First-principles data

* Na₃AsS₄ (I4̄3m, #217): HSE06 ρ 2.551 g/cm³, average nearest-neighbor distance 2.440 Å, cell parameter a 7.075 Å, ⟨d⟩ from the As site to its 4 NNs 2.170 Å
* Cs2RbCl3 (P-3m1): HSE06 ρ 3.072 g/cm³, average nearest-neighbor distance 3.434 Å, cell parameter a 4.880 Å, c-axis length 11.99 Å, ⟨d⟩ from the Cl site to its 6 NNs 3.456 Å
* SnIn₂ZnN₄ (I4̄, #82): r2SCAN ρ 6.717 g/cm³, average nearest-neighbor distance 2.086 Å, cell parameter a 4.886 Å, c-axis length 9.728 Å, ⟨d⟩ from the In site to its 4 NNs 2.161 Å
* TaAl5 (P4/mmm): r2SCAN ρ 5.412 g/cm³, average nearest-neighbor distance 2.819 Å, cell parameter a 2.823 Å, c-axis length 12.16 Å, ⟨d⟩ from the Al site to its 12 NNs 2.834 Å